Calculated properties

transition-state theory on optB88-vdW//r2SCAN+rVV10 run on a-SiO2 (4.1 OH/nm²), MoCl5 adsorbed on a full inhibitor layer of phenol (bound by phenol + OH* → C6H5O* + H2O; 4.1 per nm²), 1.45 nm² supercell, gas pressure 10 Pa (remark: not checked against measurements; one patch of a glass that a learned potential made; the slab has a lower form; with estimated vibrations) finished: log₁₀ of the equilibrium fractional surface coverage of the undissociated molecule at 400 °C, reactions excluded = -7.0
transition-state theory on r2SCAN+rVV10 run on OH-covered m-HfO2(-111) (terminal hydroxyls: 2.3 nm⁻², bridging hydroxyls: 2.3 nm⁻²), MoCl5 adsorbed on a full inhibitor layer of (dimethylamino)trimethylsilane (bound by SiMe3(NMe2) + H* → SiC3H9* + C2H7N; 3.1 per nm²), less one molecule per cell,, 1.31 nm² supercell, gas pressure 10 Pa (remark: not checked against measurements; the reference layer relaxed to a lower form; with estimated vibrations) finished: log₁₀ of the equilibrium fractional surface coverage of the undissociated molecule at 400 °C, reactions excluded = -5.1
transition-state theory on r2SCAN+rVV10 run on clean TiN(100) surface, tris(methylcyclopentadienyl)yttrium adsorbed on a full inhibitor layer of aniline (bound by aniline → C6H6N* + ½ H2; 4.5 per nm²), less one molecule per cell,, 1.78 nm² supercell, gas pressure 10 Pa (remark: not checked against measurements; with estimated vibrations) finished: log₁₀ of the equilibrium fractional surface coverage of the undissociated molecule at 250 °C, reactions excluded = -7.4
transition-state theory on optB88-vdW//r2SCAN+rVV10 run on Si0.5Ge0.5(100) whose mixed Si-Ge dimers bear OH on Si and H on Ge, on alternating sides of the row, HfCl4 adsorbed on a full inhibitor layer of (dimethylamino)trimethylsilane (bound by SiMe3(NMe2) + H* → SiC3H9* + C2H7N; 3.3 per nm²), less one molecule per cell,, 1.22 nm² supercell, gas pressure 10 Pa (remark: not checked against measurements; one random arrangement of the alloy; with estimated vibrations) finished: log₁₀ of the equilibrium fractional surface coverage of the undissociated molecule at 250 °C, reactions excluded = -2.8
transition-state theory on optB88-vdW//r2SCAN+rVV10 run on clean (0001) surface of ruthenium, tris(acetylacetonato)ruthenium adsorbed on a full inhibitor layer of acetic acid (bound by AcOH → C2H3O2* + ½ H2; 7.6 per nm²), less one molecule per cell,, 1.57 nm² supercell, gas pressure 10 Pa (remark: not checked against measurements; with estimated vibrations) finished: log₁₀ of the equilibrium fractional surface coverage of the undissociated molecule at 250 °C, reactions excluded = -3.3
transition-state theory on optB88-vdW//r2SCAN+rVV10 run on clean NiAl(110) surface, tricarbonyl(trimethylenemethane)ruthenium adsorbed, 0.92 nm² supercell, gas pressure 10 Pa (remark: not checked against measurements; the adsorbed molecule has a nearly broken bond) finished: log₁₀ of the equilibrium fractional surface coverage of the undissociated molecule at 250 °C, reactions excluded = -5.0
transition-state theory on rev-vdW-DF2//r2SCAN+rVV10 run on a-Al2O3 (7.2 OH/nm²), MoO2Cl2 adsorbed on a full inhibitor layer of pinacolborane (bound by HBpin + H* → BC6H12O2* + H2; 2.7 per nm²), 1.11 nm² supercell, gas pressure 10 Pa (remark: not checked against measurements; one patch of a glass that a learned potential made; the slab has a lower form; with estimated vibrations) finished: log₁₀ of the equilibrium fractional surface coverage of the undissociated molecule at 400 °C, reactions excluded = -9.6
transition-state theory on r2SCAN+rVV10 run on bare Cu(110), HfCl4 adsorbed on a full inhibitor layer of butanethiol (bound by BuSH → C4H9S* + ½ H2; 5.6 per nm²), 1.08 nm² cell, gas at 10 Pa (remark: not checked against measurements; with estimated vibrations) finished: log₁₀ of the equilibrium fractional surface coverage of the undissociated molecule at 250 °C, reactions excluded = -10.3
transition-state theory on HSE06-D3(BJ)//r2SCAN+rVV10 run on amorphous Si3N4 with 4.3 NH2 and 4.3 NH per nm², bis(ethylcyclopentadienyl)ruthenium adsorbed on a full inhibitor layer of 1,2-ethanedithiol (bound by ethanedithiol + NH2* → C2H5S2* + NH3; 3.4 per nm²), 1.16 nm² cell, gas at 10 Pa (remark: not checked against measurements; crowded by its periodic images; one patch of a glass that a learned potential made; the reference layer relaxed to a lower form; the slab has a lower form; with estimated vibrations) finished: log₁₀ of the equilibrium fractional surface coverage of the undissociated molecule at 250 °C, reactions excluded = -7.4
transition-state theory on rev-vdW-DF2//r2SCAN+rVV10 run on clean (110) surface of tungsten, bis(ethylcyclopentadienyl)ruthenium adsorbed on a full inhibitor layer of aniline (bound by aniline → C6H6N* + ½ H2; 2.7 per nm²), 1.48 nm² supercell, gas pressure 10 Pa (remark: not checked against measurements; with estimated vibrations) finished: log₁₀ of the equilibrium fractional surface coverage of the undissociated molecule at 250 °C, reactions excluded = -6.8
transition-state theory on HSE06-D3(BJ)//r2SCAN+rVV10 run on amorphous WO3 with 4.1 OH per nm² (a model of tungsten's native oxide), carrying the product of O-H* + Ru(C6H6)(chd) → O-Ru(C6H6)(chd·H)*, H2 adsorbed, 1.46 nm² supercell, gas pressure 10 Pa (remark: not checked against measurements; one patch of a glass that a learned potential made) finished: log₁₀ of the equilibrium fractional surface coverage of the undissociated molecule at 250 °C, reactions excluded = -6.8
transition-state theory on optB88-vdW//r2SCAN+rVV10 run on (2×1)-reconstructed Si(100) with each dimer capped by one OH and one H (OH groups all on the same side of the row), tetrakis(ethylmethylamido)hafnium adsorbed, 1.18 nm² supercell, gas pressure 10 Pa (remark: not checked against measurements; crowded by its periodic images) finished: log₁₀ of the equilibrium fractional surface coverage of the undissociated molecule at 250 °C, reactions excluded = -4.4